PBEsol on HSE06 geometries gives the beryllium-sulfur pair (Be_Ga–S_O) in β-Ga2O3 (charge 0, spin 1/2, on the Ga site with 4 O at a mean 1.84 Å and the O site with 3 Ga at a mean 1.91 Å, about Cs symmetry, nucleus: Be with 3 O at 1.61 to 1.62 Å and 1 S at 2.17 Å, part of the defect, 2.17 Å from the atom with the most spin) (remark: this charge is never the stable one) an isotropic part of the beryllium-9 hyperfine coupling tensor of 1.48 MHz, an axial hyperfine constant (A∥ − a_iso)/2 of the ⁹Be nucleus of -0.46 MHz, a quadrupole interaction constant eQV_zz/h for ⁹Be of 1.27 MHz and a net unpaired spin inside the atomic Voronoi polyhedron of 0.005 electrons.
rev-vdW-DF2 with HSE06 band edges predicts that cerium at the aluminum position (Ce_Al) in ordered In0.125Al0.875N in Cm (alloy with ordered site occupancy, 2a crystallographic site with 4 adjacent nitrogen atoms, 1.91 Å away on average, μ_i set to the energy per atom of each pure element) (remark: not converged with the cell's size; not checked against measurements) has a formation energy with the Fermi level at midgap of 2.19 eV and a lowest-formation-energy charge state at midgap of 1 e.
harmonic transition-state theory on optB88-vdW//rev-vdW-DF2 predicts that the reaction Ru(tmm)(CO)3* → Ru(CH2C(CH)CH2)(CO)3* + H* on Al-terminated RuAl(100) precovered with 1.9 tmm per nm² (1.61 nm² cell, tmm: trimethylenemethane) (remark: the same calculation in rev-vdW-DF2 missed its lab check on clean surfaces' barriers; may be too fast, as any rise to the separated fragments isn't counted) has a log₁₀ of the forward rate constant k_f (s⁻¹) at 200 °C of 3.5, a log₁₀ of the forward rate constant k_f (s⁻¹) at 300 °C of 5.3 and a log₁₀ of the forward rate constant k_f (s⁻¹) at 400 °C of 6.7.
ωB97M-V//r²SCAN+rVV10 predicts that the reaction Sn* + 4 F* + NMe3(g) → Sn vacancy + SnF4(NMe3)(g) at a top Sn atom (originally bonded to 5 O and 1 F) on fluorinated rutile SnO2(110) (9.3 F/nm²) (1.29 nm² surface cell) (remark: not checked against measurements; sensitive to the slab's thickness) has an energy change of the overall reaction per etched atom of 4.43 eV.
r²SCAN gives an O atom (bonded to 3 In; to 3 In and 1 Ga without the defect; 3.65 Å from the defect) at an O vacancy holding one H (charge -1; as H on metal; the missing O was bonded to 3 In and 1 Ga; nearest metals Ga at 1.7 Å, In at 2.0 Å, In at 2.4 Å, In at 2.7 Å and In at 2.9 Å) in amorphous indium-gallium oxide (1:1 In:Ga) (remark: not checked against measurements; a learned potential made the glass; the structure isn't a minimum in HSE06; it may ionize in a larger cell; metals trap two of the electrons, and in HSE06 such forms are almost never as stable as charge +1; without the cell's charged background, about 0.2 eV higher per unit of positive charge; with the core hole its sign may differ) an O 1s XPS binding energy shift (initial-state approximation) referenced to the mean of all O sites in the defect-free film of 0.14 eV and an initial-state ΔBE(O 1s) vs. the same atom without the defect of -0.01 eV.
HSE06 on r²SCAN geometries predicts that an O atom (bonded to 2 In and 1 Zn at 1.96 to 2.15 Å) in amorphous In-Ga-Zn oxide (In:Ga:Zn = 2:1:3) (defect-free, quenched sample 7) (remark: such values missed their lab check; a learned potential made the glass) has a ¹⁷O quadrupole coupling C_Q (eQV_zz/h) of 3.86 MHz.
r²SCAN on r²SCAN+rVV10 geometries predicts that a surface Al atom (bonded to 4 Al, and to C of the adsorbate; 0.4 Å above the adsorbate-free surface's top heavy atom; one of 2 alike) beside the adsorbed product of the step Et* → CH2=CH2* + H* (earlier: Et is adsorbed alone) on bare Al(111) surface (adsorbed at a surface density of 0.91 × 10¹⁴ per cm²) (remark: the product may have lower forms) has a net Bader charge of the aluminum atom in the ground state of 1.16 e and a final-state partial charge on Al from Bader analysis, including the charge of the core hole of -0.03 e.
rev-vdW-DF2 predicts that an ordered monolayer of the carboxylic acid C7H5F9O2 (R-COOH → RCOO* + ½ H2, R = 1H,1H,2H,2H-perfluorohexyl) on bare Rh(111) (2.3 molecules per nm², 1 per cell) (remark: this kind of calculation missed its lab check; such changes were mostly too negative) has a work-function modification Δϕ due to the coating of -0.73 eV.
r²SCAN predicts that an O atom (bonded to 2 Ga and 1 Zn; 3.33 Å from the defect) at an O vacancy (charge +2; the missing O was bonded to 2 Ga and 1 Zn; nearest metals Zn at 2.2 Å, Ga at 2.4 Å, Ga at 2.9 Å, Zn at 3.3 Å and Ga at 3.3 Å) in amorphous gallium-zinc oxide (5:1 Ga:Zn) (remark: not checked against measurements; a learned potential made the glass; includes a lasting rearrangement of the glass; without the cell's charged background, about 0.2 eV higher per unit of positive charge; with the core hole its sign may differ) has an O 1s XPS binding energy shift (initial-state approximation) referenced to the mean of all O sites in the defect-free film of -0.63 eV and an initial-state ΔBE(O 1s) vs. the same atom without the defect of -0.40 eV.
PBEsol predicts that Ce-alloyed polar Pca2₁ ZrO2 with Ce on 6.25% of cation sites (+3% biaxial strain relative to the polar phase's (001) plane, lowest-energy orientation for this phase, one Zr30Ce2O64 SQS cell) (remark: not checked against measurements) has a minimum pseudocubic lattice parameter of 4.980 angstrom, a b_pc (a_pc ≤ b_pc ≤ c_pc) of 5.229 angstrom and a longest pseudocubic lattice parameter of 5.432 angstrom.
r²SCAN+rVV10 gives a shorted capacitor of polar (Pca21) Hf0.5Zr0.5O2 (111) between Ru(0001) electrodes (6 cation planes thick, ordered alloy, hcp Ru strained to fit the film, abrupt single-domain model, polarization counted from cubic fluorite, with Ta in place of the metal of the electrode's first plane at its top interface, polarized toward the top interface) (remark: not checked against measurements; the film became distorted at an interface) a top-interface electron barrier change from the unmodified interface of -0.82 eV.
optB88-vdW//rev-vdW-DF2 gives AlH(CH3)2 on Al/Rh-terminated RhAl(110) with 15.8 preadsorbed Al atoms/nm² (surface cell area 1.01 nm²) (remark: the same calculation in rev-vdW-DF2 missed its lab check on clean surfaces) a binding energy to the surface (negative if bound) of -1.56 eV.
r²SCAN+rVV10 gives the etch step (*O)3SiCl + HCl(g) + H2O(g) → (*O)2SiCl2 + *OH + H2O(g) (HCl breaking the Si-O back bond, with H2O as the proton's relay) on SiO2(101) (α-cristobalite, 4.9 Cl/nm²) (1.63 nm² surface cell) (remark: not checked against measurements) a combined adsorption energy E_ads of both molecules in the pre-reaction complex (negative if favourable) of -0.66 eV, an overall reaction energy (isolated reactants to isolated products) of 1.24 eV, a rxn energy (sep. reactants → sep. products, best site found) of 0.20 eV and a reaction energy before product desorption (relative to isolated reactants) of 0.77 eV.
HSE06 ΔSCF on r²SCAN+rVV10 geometries predicts that a C atom (in C6H16NSi; bonded to H, N and 2 C; one of 2 alike) of the adsorbed product of the step SiH3* → SiH2* + H* (earlier: SiH3(NiPr2) dissociates at its bond to NiPr2) on clean α-Al2O3(0001) (adsorbed at a surface density of 0.73 × 10¹⁴ per cm²) (remark: not checked against measurements; the product may have lower forms) has a core-level C 1s binding-energy shift (relative to C bonded to H, N and 2 C in gaseous SiH3(NiPr2)) of -1.13 eV.
CCSD(T)//ωB97X-D3(BJ) gives gaseous Si(OH)(OEt)2 (name: diethoxo(hydroxo)silicon) (remark: not checked against measurements) an ionisation energy (vertical) of 7.59 eV, an adiabatic ionization energy (AIE) of 6.03 eV, a vertical first electron affinity of 0.53 eV, an EA_adiab of 1.47 eV and an anion VDE of 2.47 eV.
r²SCAN+rVV10 on r²SCAN geometries predicts that an extra Ru atom in amorphous SiBCN with 8% H (mean over cells' lowest sites) (remark: not checked against measurements; the glass is a bond-switching model; the guest binds to a flaw of the glass in some cells; charge or spin leaves the guest in some cells) has a (+2/+1) thermodynamic transition level above the valence band edge of 0.59 eV and a (+1/0) thermodynamic transition level above the valence band edge of 0.81 eV.
LAK on r²SCAN geometries predicts that a Ga atom (bonded to 4 O; 3.83 Å from the defect) at interstitial H (charge -1; as H on metal; nearest metals Ga at 1.7 Å, Zn at 1.8 Å, Ga at 2.2 Å, Zn at 3.0 Å and Ga at 3.1 Å) in amorphous gallium-zinc oxide (2:1 Ga:Zn) (remark: such values missed their lab check; a learned potential made the glass; usually not the lowest form at this charge; the sign means little, as η is near 1) has a C_Q(⁷¹Ga) of 20.4 MHz.
harmonic transition-state theory on r²SCAN+rVV10//rev-vdW-DF2 gives the decomposition step of surface-bound cyclic CH2CH2CH2CH2CH2 to cyclic CH2CH2CH2CH2CH plus adsorbed H on Ir(100) (remark: the same calculation in rev-vdW-DF2 missed its lab check on barriers) a log₁₀ of the forward rate constant k_f (s⁻¹) at 200 °C of 10.1, a log₁₀ of the forward rate constant k_f (s⁻¹) at 300 °C of 10.7, a log₁₀ of the forward rate constant k_f (s⁻¹) at 400 °C of 11.0, a log10 of the reverse rate constant in s⁻¹ at 300 °C, per site at unit coverages of 5.2 and a log10 of the reactive uptake coefficient per gas-surface collision at T = 300 °C of 0.0.
binary-encounter-Bethe (BEB) theory on G0W0 levels//ωB97X-D3(BJ) gives gaseous AlH2(nPr) (name: dihydrido(propyl)aluminium) (remark: not checked against measurements) a total electron-impact ionization cross section Q_ion(100 eV) of 12.4 Å², a total electron-impact ionization cross section Q_ion(200 eV) of 9.48 Å², a total electron-impact ionization cross section Q_ion(500 eV) of 5.39 Å² and a total electron-impact ionization cross section Q_ion(1000 eV) of 3.22 Å².
PBEsol on rescaled r²SCAN geometries predicts that F trapped at a vacancy of Mo in MoSi2 in I4/mmm (remark: not checked against measurements) has a base-10 logarithm of the number of vacancies per host atom needed to bind half of the fluorine atoms at 100 °C of -57.9, a base-10 logarithm of the number of vacancies per host atom needed to bind half of the fluorine atoms at 400 °C of -32.1 and a base-10 logarithm of the number of vacancies per host atom needed to bind half of the fluorine atoms at 800 °C of -20.2.
HSE06 predicts that In on Hf's site near the interface of amorphous HfO2 on amorphous InGa3Zn2O8 (5.7 Å into the amorphous HfO2 from interface 2, at a site bonded to 7 O) (remark: one site in one model; includes a wider rearrangement of the stack; involves a charge at which the stack's own anions bond to each other; not converged with the cell's size; this method missed its lab check) has a (+1/-1) charge transition level above the VBM of amorphous InGa3Zn2O8 of 1.01 eV, an energy from the +1/-1 transition level up to the amorphous InGa3Zn2O8 CBM of 1.85 eV, a (+1/-1) charge transition level above the VBM of amorphous HfO2 of 0.90 eV and an energy from the +1/-1 transition level up to the amorphous HfO2 CBM of 4.65 eV.
r²SCAN+rVV10 predicts that a bilayer of ZrSSe (S-Zr-Se from the bottom) on ZrSe2 midway between AbC AcB and AbC BaC stacking (sites lettered from the bottom, anions in capitals, strained to a common lattice) (remark: not checked against measurements) has an E − E(AbC AcB) of 12.41 meV per unit cell, a van der Waals gap (distance between facing atomic planes) of 3.200 angstrom and a ΔV (top vacuum − bottom vacuum) of -77.5 mV.
HSE06-D3(BJ)//r²SCAN+rVV10 predicts that the ligand transfer F* + B(NMe2)3 → NMe2* + BF(NMe2)2, which hands NMe2 to a top Zn atom (originally bonded to 4 F and 1 O) on (10-10) surface of fluorinated wurtzite-type ZnO, 11.9 F atoms/nm² (1.34 nm² surface cell) (remark: not checked against measurements; its electronic state is in doubt; the surface is metastable, as it has a lower form) has a binding energy of the reactant on the surface before reaction (negative if bound) of -0.63 eV.
PBEsol predicts that brittle cleavage along a (0001) sheet of La solutes occupying Co lattice sites in Co in P6_3/mmc (Γ_La = 4.78 nm⁻² (1 per 4 primitive 2D cells), cell charge q = 0, cleaved between atomic planes spaced by 1.98 Å) has a largest magnetic moment on any atom after rigid separation by 0.25 Å of 1.70 Bohr magnetons, a largest magnetic moment on any atom after rigid separation by 0.45 Å of 1.74 Bohr magnetons, a largest magnetic moment on any atom after rigid separation by 0.6 Å of 1.77 Bohr magnetons, a largest magnetic moment on any atom after rigid separation by 0.65 Å of 1.78 Bohr magnetons, a largest magnetic moment on any atom after rigid separation by 0.9 Å of 1.80 Bohr magnetons and a largest magnetic moment on any atom after rigid separation by 1.4 Å of 1.82 Bohr magnetons.
harmonic transition-state theory on optB88-vdW//rev-vdW-DF2 gives the reaction Cu(P(CH3)3)(acac)* → Cu(P(CH3)3)* + acac* on Al-terminated θ-CuAl2(001) precovered with 15.9 Al per nm² (1.83 nm² cell, acac: acetylacetonate) (remark: the same calculation in rev-vdW-DF2 missed its lab check on clean surfaces' barriers; an adsorbed state may be short-lived; the saddle has no imaginary mode on a rigid slab; may be too fast, as any rise to the separated fragments isn't counted) a log₁₀ of the forward rate constant k_f (s⁻¹) at 200 °C of 13.0, a log₁₀ of the forward rate constant k_f (s⁻¹) at 300 °C of 13.1 and a log₁₀ of the forward rate constant k_f (s⁻¹) at 400 °C of 13.1.
LAK on r²SCAN geometries predicts that an O atom (bonded to 2 In and 1 Ga; 2.99 Å from the defect) at an O vacancy (charge +2; the missing O was bonded to 1 In and 2 Ga; nearest metals Ga at 2.0 Å, In at 2.1 Å, In at 2.8 Å, Ga at 3.0 Å and Ga at 3.1 Å) in amorphous InGaZnO4 (cooled at 270 K/ps) (remark: such values missed their lab check; a learned potential made the glass) has a ¹⁷O quadrupole coupling C_Q (eQV_zz/h) of 4.58 MHz.
PBEsol ΔSCF on r²SCAN+rVV10 geometries predicts that a C atom (bonded to H and 2 C) of intact adsorbed Pt(MeCp)Me3 on clean Si(100)-p(2×2) with buckled dimers (adsorbed at a surface density of 0.85 × 10¹⁴ per cm²) (remark: its lab check passed, but had no case like this; partly dissociated, with a bond stretched by over 18%; at best metastable, as a reacted form is lower) has a C 1s BE (vs. E_vac of the adsorbate-free surface, one-point calibration to experiment) of 289.01 eV.
r²SCAN+rVV10 gives Cu single adatom on one-layer WSe2, 3% biaxial stretch a distance to the closest Se atom at the transition state for the easiest surface hop of 2.38 angstrom, a saddle-point height over the outermost atom of the clean surface, lowest-energy hopping path of 1.66 angstrom, a Bader charge at the saddle point for the most favorable hop of 0.21 e and an abs(m_s) of the adatom from Hirshfeld partitioning, saddle point of the lowest-barrier hop of 0.43 Bohr magnetons.
ωB97X-D3(BJ) gives the O-atom transfer Rh(CH2CHCH2)(CO)2(g) + N2O(g) → RhO(CH2CHCH2)(CO)2(g) + N2(g) an entropy of the singlet transition state relative to the separated reactants at 298 K and 1 bar of -130.0 J/(mol K) and a ΔE_ZPE (singlet TS minus separated reactants) of -7.5 kJ mol⁻¹.
ωB97X-D3(BJ) predicts that the gas-phase protolysis Cu(dmap)2 + H2O2 → Cu(dmap)(OOH) + Hdmap (Hdmap: 1-dimethylamino-2-propanol, dmap: 1-dimethylamino-2-propoxide) has a R_Cu–O (reacting bond in reactant 1) of 1.88 angstrom, a Cu-O Mayer BO (reacting bond, reactant 1) of 1.17, an atomic charge of Cu in the first reactant from Hirshfeld population analysis of 0.57 e, a length of the reacting H–O bond in the second reactant of 0.97 angstrom and a MBO of the reacting H–O bond in reactant 2 of 0.98.
r²SCAN on HSE06 geometries predicts that the tellurium-vacancy pair (Te_P–V_Ga) in zinc-blende GaP (charge +1, spin 3/2, about C3v symmetry, nucleus: Te with 3 Ga at 2.68 Å, part of the defect, 3.52 Å from the atom with the most spin) (remark: the ground state is unsure) has a net unpaired spin inside the atomic Voronoi polyhedron of 0.154 electrons.
r²SCAN+rVV10//rev-vdW-DF2 predicts that the reaction Ru(C6H6)(chd)* → Ru(chd)* + C6H6* on Ru(10-15) precovered with 5.9 NH per nm² (1.69 nm² cell, chd: 1,3-cyclohexadiene) (remark: the same calculation in rev-vdW-DF2 missed its lab check on clean surfaces' barriers; the layer rearranges into a higher form than its reference, and a lower one may exist; the search may have missed a lower arrangement of the layer) has a barrier height from the adsorbed reactant to the transition state of 0.37 eV and a transition-state energy referenced to the vapor-phase reactant of -2.06 eV.